Simulation summary

Within r2SCAN, SrZn3Al in I4mm, No. 107 (remark: metallic, and in good metals electrons carry most of the heat) is found to have a ratio of bulk to shear moduli (K/G) of 2.03, a longitudinal sound velocity of 4.29 km s⁻¹, a transverse sound velocity of 2.34 km s⁻¹, an average sound velocity of 2.61 km s⁻¹, a Debye temperature T_D of 284 K and a minimum lattice thermal conductivity of 0.67 W/mK.

MgIn2Se2S2 in R-3m was studied in r2SCAN+rVV10, where its ratio of bulk to shear moduli (K/G) equals 2.12, its longitudinal sound velocity equals 3.59 km s⁻¹, its transverse sound velocity equals 1.94 km s⁻¹, its average sound velocity equals 2.16 km s⁻¹, its Debye temperature T_D equals 219 K and its minimum lattice thermal conductivity equals 0.48 W/mK.

Within r2SCAN, Ni2Pt5B4 in C2/m, No. 12 (remark: metallic, and in good metals electrons carry most of the heat) is found to have a ratio of bulk to shear moduli (K/G) of 2.68, a longitudinal sound velocity of 3.87 km s⁻¹, a transverse sound velocity of 1.93 km s⁻¹, an average sound velocity of 2.17 km s⁻¹, a Debye temperature T_D of 285 K and a minimum lattice thermal conductivity of 0.84 W/mK.

Y2Pd3Al9 in C2/c, No. 15 was studied in r2SCAN (remark: metallic, and in good metals electrons carry most of the heat), where its ratio of bulk to shear moduli (K/G) equals 1.57, its longitudinal sound velocity equals 6.34 km s⁻¹, its transverse sound velocity equals 3.72 km s⁻¹, its average sound velocity equals 4.12 km s⁻¹, its Debye temperature T_D equals 477 K and its minimum lattice thermal conductivity equals 1.2 W/mK.

Within r2SCAN, matlockite-type LaOCl is found to have a ratio of bulk to shear moduli (K/G) of 2.04, a longitudinal sound velocity of 4.85 km s⁻¹, a transverse sound velocity of 2.64 km s⁻¹, an average sound velocity of 2.95 km s⁻¹, a Debye temperature T_D of 325 K and a minimum lattice thermal conductivity of 0.77 W/mK.

Within r2SCAN+rVV10, ordered Ba1.5Sr0.5Sb in Immm, No. 71 (remark: metallic, and in good metals electrons carry most of the heat) is found to have a ratio of bulk to shear moduli (K/G) of 1.75, a longitudinal sound velocity of 3.14 km s⁻¹, a transverse sound velocity of 1.79 km s⁻¹, an average sound velocity of 1.99 km s⁻¹, a Debye temperature T_D of 171 K and a minimum lattice thermal conductivity of 0.31 W/mK.

Ag2HgSnTe3S in Cm, No. 8 was studied in r2SCAN+rVV10, where its ratio of bulk to shear moduli (K/G) equals 3.16, its longitudinal sound velocity equals 2.97 km s⁻¹, its transverse sound velocity equals 1.40 km s⁻¹, its average sound velocity equals 1.58 km s⁻¹, its Debye temperature T_D equals 150 K and its minimum lattice thermal conductivity equals 0.33 W/mK.

Within r2SCAN, HfVZn4 in F-43m, No. 216 (remark: metallic, and in good metals electrons carry most of the heat) is found to have a ratio of bulk to shear moduli (K/G) of 1.60, a longitudinal sound velocity of 4.95 km s⁻¹, a transverse sound velocity of 2.89 km s⁻¹, an average sound velocity of 3.21 km s⁻¹, a Debye temperature T_D of 387 K and a minimum lattice thermal conductivity of 0.98 W/mK.

LaCuAg in C2/m, No. 12 was studied in r2SCAN (remark: metallic, and in good metals electrons carry most of the heat), where its ratio of bulk to shear moduli (K/G) equals 3.92, its longitudinal sound velocity equals 3.41 km s⁻¹, its transverse sound velocity equals 1.49 km s⁻¹, its average sound velocity equals 1.68 km s⁻¹, its Debye temperature T_D equals 178 K and its minimum lattice thermal conductivity equals 0.45 W/mK.

Er2Cu2O5 in Pna21 was studied in r2SCAN, where its ratio of bulk to shear moduli (K/G) equals 2.43, its longitudinal sound velocity equals 5.22 km s⁻¹, its transverse sound velocity equals 2.69 km s⁻¹, its average sound velocity equals 3.01 km s⁻¹, its Debye temperature T_D equals 384 K and its minimum lattice thermal conductivity equals 1.1 W/mK.

Sr7Pt3 in Pnma, No. 62 was studied in r2SCAN (remark: metallic, and in good metals electrons carry most of the heat), where its ratio of bulk to shear moduli (K/G) equals 2.23, its longitudinal sound velocity equals 2.89 km s⁻¹, its transverse sound velocity equals 1.53 km s⁻¹, its average sound velocity equals 1.71 km s⁻¹, its Debye temperature T_D equals 156 K and its minimum lattice thermal conductivity equals 0.31 W/mK.

Within r2SCAN+U, KFeBP2O8(OH) in P2_1/c, No. 14 is found to have a ratio of bulk to shear moduli (K/G) of 1.52, a longitudinal sound velocity of 5.18 km s⁻¹, a transverse sound velocity of 3.07 km s⁻¹, an average sound velocity of 3.40 km s⁻¹, a Debye temperature T_D of 441 K and a minimum lattice thermal conductivity of 1.2 W/mK.